DFT results

compound  space group  method  remark  magnetic moment [μB/atom]
Cs3AsO3  P213  r2SCAN+rVV10  -  0.00
Al39Ti19Sc2  Pmmm  DFT-r2SCAN  -  0.05
Zn3Cs2S4  Ibam  DFT-r2SCAN  -  0.00
Mo4Cd3Sr5Ba4O24  P-1  DFT-r2SCAN  -  0.00
Cd6CuMoAs16  I222  r2SCAN+rVV10  -  0.00
CrCa7Sr8O16  P-1  DFT-r2SCAN  the magnetic order is undecided  0.12
ScVO3  R-3  DFT-r2SCAN  the magnetic order is undecided  0.40
Hf11NiO24  P2  DFT-r2SCAN  -  0.00
InVO4 (indium orthovanadate)  P-1  r2SCAN+rVV10  -  0.00
InBaSe  P4/nmm  r2SCAN+rVV10  -  0.00
LiMg14Ni4TcO20  P-1  r2SCAN+U  -  0.03
Gd3CaN4  Pm-3m  DFT-r2SCAN  -  2.50
Au10Pd2Zr33C30  P3  DFT-r2SCAN  -  0.00
Li3AlSb2  I-42d  DFT-r2SCAN  -  0.00
Mo6WTi30N39  P-31m  DFT-r2SCAN  -  0.00
Al17Ga18Ge2As35  P1  DFT-r2SCAN  -  0.00
Cd3Sn2TeI4Br4  P-3m1  r2SCAN+rVV10  -  0.00
ErCl2 (erbium(II) chloride)  F-43m  r2SCAN+D4  4f moments left out  0.00
BaCeO3  Pnma  DFT-r2SCAN  -  0.00
ordered CdTe0.5Se0.5  Cmmm  DFT-HSE06  -  0.00
InW2Ta3  P4/nmm  DFT-r2SCAN  -  0.00
CaIn2S4  Cccm  r2SCAN+rVV10  -  0.00
CdNiPt3O8  R-3m  r2SCAN+U  -  0.00
Ca3SrP2I2  R-3m  DFT-r2SCAN  -  0.00
ThRhAsO  P4/nmm  DFT-r2SCAN  -  0.00
Nb9C8  P63/mcm  DFT-r2SCAN  -  0.00
TlTaNb12O33  Pmmm  DFT-r2SCAN  -  0.00
GaPt8As  P4/m  r2SCAN+rVV10  -  0.00
Mo6KSe2S10  P-1  revTPSS  -  0.00
TiMnSr2O6  P6_3/mmc  DFT-r2SCAN  -  0.00
Ba6Ge2O  P2_1/c  DFT-r2SCAN  -  0.00
V2Ba3O7  I4/mmm  r2SCAN+U  -  0.00